Calculated properties

ordered Hf₀.₅Ti₀.₅Si₂ [Amm2, #38], (010) face, 5.4-Å-thick slab by PET-MAD-S 1.6 (machine-learned potential) => surface energy 2.19 J/m²
PtNiGe₂ [P2₁/c, #14], (010) face, 14.8-Å-thick slab by GGA-PBE (remark: doubtful: it includes the strain energy of another functional's geometry) => surface energy 1.09 J/m²
alpha-PbO2-type SnO2 [Pbcn], (001) surface, 5.3 Å film by MACE-MPA-0 (machine-learned potential) => surface energy 1.25 J/m²
matlockite (PbFCl), (100) face, 10.2-Å-thick slab by PBE+SOC => surface energy 0.24 J/m²
ordered Zr₀.₅Ti₀.₅C [Pmmn, #59], (010) face, 9.0-Å-thick slab by GGA-PBEsol => surface energy 1.74 J/m²
θ-TaN [P6̄m2, #187], (112̄0) face, 5.9-Å-thick slab by r²SCAN => surface energy 3.39 J/m²
2H-GaP, (112̄0) face, 5.8-Å-thick slab by GGA-PBEsol (remark: doubtful: it includes the strain energy of another functional's geometry) => surface energy 0.82 J/m²; vs experiment: GaP (zinc-blende, F-43m): surface energy = 1.9 J/m² ((110) face)
W₂MoTaN₄ [P3m1, #156], (112̄0) face, 7.2-Å-thick slab by GGA-PBE => surface energy 2.52 J/m²